Calculated properties

When ReMo2Ba4O12 [R-3m, no. 166] is calculated with r²SCAN+U, the shear modulus is 62 GPa and the modulus of elasticity is 158 GPa. When TiMnO4 [Pmn21, no. 31] is calculated with DFT (r2SCAN), the theoretical density is 4.71 g cm⁻³ and the atomization energy per atom is 5.87 eV/atom. We ran r²SCAN+rVV10 on CaY2Te4 [P2/m] and found that its theoretical density is 5.05 g cm⁻³, its formation energy ΔEcp relative to the most competing phases is 13 meV per atom and its atomization energy per atom is 4.73 eV/atom. We ran r²SCAN+U on FeVO3 [R3c] and found that its maximum altermagnetic spin splitting is 0.15 eV, its average altermagnetic (AM) splitting of opposite-spin bands is 0.040 eV and its energy of the lowest non-altermagnetic order relative to the lowest altermagnetic order is 21.6 meV per magnetic atom. We ran r²SCAN+rVV10 on pyrochlore Ru2Hg2O7 and found that its magnetic energy difference ΔE = E_other − EFM (lowest-energy other order) is -121 meV per magnetic atom. We ran DFT-PBEsol on IrOs4WSc2B2 [P4/mbm, no. 127] (plane: (0 0 1), along: 1 0 0) and found that its ideal shear stress τ_max is 25.7 GPa and its critical shear strain γc at peak stress is 20 %. When RbSbO3 [Pn-3, no. 201] is calculated with DFT (r2SCAN), the calculated electronic band gap is 2.6 eV. We ran DFT (r2SCAN) on Ni3CoWTa3B4 [Pm, no. 6] and found that its net magnetic moment μ is 0.0 μB/atom. When Y12Fe2Ru3Pb [Immm] is calculated with DFT (r2SCAN), the bulk modulus is 59 GPa. We ran r²SCAN+U on CaMnO4Se [P-1, no. 2] and found that its max. atomic moment is 3.99 μ_B, its volume magnetization μ0M is 0.00 T and its magnetic energy difference ΔE = E_other − EFM (lowest-energy other order) is -71 meV per magnetic atom. When Nb2RhO7 [P4/mbm, no. 127] is calculated with r²SCAN+rVV10, the formation enthalpy is -2.1 eV/atom. When FeNiLaCaO6 [Pc, no. 7] is calculated with r²SCAN+U, the max. atomic moment is 3.18 μ_B, the volume magnetization μ0M is 0.52 T, the magnitude of the spin polarisation of the Fermi-level density of states is 100 % and the magnetic energy difference ΔE = E_other − EFM (lowest-energy other order) is 69 meV per magnetic atom.